Computed values

At the r2SCAN, for one domain at 0 K level, KCaCoH₆ in F4̄3m shows a magnitude of the longitudinal piezoelectric coefficient d_33 along c of 0.0 pC/N.
At the a symmetry test for piezoelectricity level, Na₂ScIO₆ in R3̄ shows a magnitude of the longitudinal piezoelectric coefficient d_33 along c of 0.0 pC/N, a max. k_t² of 0.0 %, a d_33,max of 0.0 pC/N, a piezoelectric coefficient e_33 along the direction of its maximum of 0.00 C/m², a maximum e31,f of 0.00 C/m² and a maximum piezoelectric voltage constant g_33 of 0 mV m/N.
At the a symmetry test for piezoelectricity level, NaAgBr2 in Pmmn shows a magnitude of the longitudinal piezoelectric coefficient d_33 along c of 0.0 pC/N, a max. k_t² of 0.0 %, a d_33,max of 0.0 pC/N, a piezoelectric coefficient e_33 along the direction of its maximum of 0.00 C/m², a maximum piezoelectric voltage constant g_33 of 0 mV m/N and a piezoelectric d coefficient for hydrostatic loading of 0.0 pC/N.
At the r2SCAN, for one domain at 0 K level, Ba3Ce2O7 in Cmc21 shows a magnitude of the longitudinal piezoelectric coefficient d_33 along c of 4.8 pC/N.
According to r2SCAN, for one domain at 0 K, Hf₃GeO₈ in P2 has a magnitude of the longitudinal piezoelectric coefficient d_33 along c of 0.0 pC/N.
According to PBEsol, for one domain at 0 K, ordered KGa₀.₇₅Al₀.₂₅SiO₄ in I4̄ has a magnitude of the longitudinal piezoelectric coefficient d_33 along c of 0.0 pC/N.
At the PBEsol, for one domain at 0 K level, NaMgCoH₆ in F4̄3m shows a magnitude of the longitudinal piezoelectric coefficient d_33 along c of 0.0 pC/N.
According to a symmetry test for piezoelectricity, gamma-MgH₂ has a magnitude of the longitudinal piezoelectric coefficient d_33 along c of 0.0 pC/N, a max. k_t² of 0.0 %, a d_33,max of 0.0 pC/N, a piezoelectric coefficient e_33 along the direction of its maximum of 0.00 C/m², a maximum e31,f of 0.00 C/m² and a maximum piezoelectric voltage constant g_33 of 0 mV m/N.